CrCl3·6H2O (C2/c): theory against experiment

Formation energy
- calculated, r2SCAN+U+rVV10: -1.19 eV/atom
- measured: -2430 kJ/mol for CrCl3(H2O)6, or -1.145 eV/atom (formation enthalpy, [Cr(H2O)4Cl2]Cl·2H2O isomer, 298 K)

Density
- calculated, r2SCAN+U+rVV10: 1.96 g/cm³
- measured: 1.835 g/cm³ (bright green isomer, (Cr(H2O)4Cl2)Cl.2H2O, 298 K)